Calculated properties

YCu₅(0001) on GaSb(111)A by r²SCAN+rVV10 (remark: this method failed a lab check: work of separation) -> work of interfacial separation 2.09 J m-2
CaSO₄(100) on MgTe₂O₅(010) by r²SCAN+rVV10 -> work of interfacial separation 0.862 J m-2, shortest distance across the interface 2.00 Å, interface dipole Δ 0.193 eV
Na₂Se(111) on SrCl₂(111) by r²SCAN+rVV10 -> work of interfacial separation 0.472 J m-2, shortest distance across the interface 3.23 Å, interface dipole Δ -0.982 eV
Fm-3m CeO2(111) on P-3m1 Nd2O2Se(0001) by r²SCAN+rVV10 -> work of interfacial separation 2.45 J m-2, shortest distance across the interface 2.31 Å, interface dipole Δ 0.566 eV
P-3m1 HfS2(0001) on F-43m BN(110) by r²SCAN+rVV10 -> work of interfacial separation 0.298 J m-2, shortest distance across the interface 3.23 Å, interface dipole Δ 0.0941 eV
cubic ZnS(110) on Mg₂Ge(111), lattice match 3 by r²SCAN+rVV10 -> work of interfacial separation 0.747 J m-2, shortest distance across the interface 2.40 Å, interface dipole Δ 1.57 eV
NaI(110) on ScAuSn(110), lattice match 2 by r²SCAN+rVV10 -> work of interfacial separation 0.934 J m-2, shortest distance across the interface 3.05 Å, interface dipole Δ -1.40 eV
SrF₂(111) on Sb₂Te₃(0001) by r²SCAN+rVV10 -> work of interfacial separation 0.245 J m-2, shortest distance across the interface 3.64 Å, interface dipole Δ 0.000658 eV